Simulation summary

* tetragonal Ti4FeSiSb2 (#140): PBE formation enthalpy -0.55 eV/atom